Formula, Symmetry, Case, Functional, Result
ScBiSb2Se6, Cm, -, HISS, calculated E_g (direct) 1.489 eV; hole effective mass (harmonic mean over directions) 0.493 m_0
orthorhombic Ca2HfO4, Pbam, "(100) surface, 14.2-Å-thick slab", r2SCAN, calculated E_g (direct) 2.974 eV
orthorhombic Ca2CdAsBi, Cmc21, -, HISS+SOC, calculated E_g (direct) 0.754 eV
monoclinic Cd2HgZn2S5, Cm, "(010) surface, 4.0-Å-thick slab", r2SCAN, calculated E_g (direct) 2.400 eV